Computed values

CuSTl [P4/nmm] by MVS => hole mass (harmonic mean over directions) 0.514 m_e
Mg3Zn3B2N6 [I4mm] by DFT-PBEsol => volume 10.4 Å³ per atom